DFT results

## CuInO2 [P3m1], -2.25% biaxial strain in the (0001) plane
PBEsol results
density of states within about 0.2 eV of the Fermi level: 0.453 states/eV per atom
mean Fermi velocity: 1.873 10⁵ m/s

## trigonal BaSiSb2 [#156]
PBEsol results
density of states within about 0.2 eV of the Fermi level: 0.857 states/eV per atom
mean Fermi velocity: 3.417 10⁵ m/s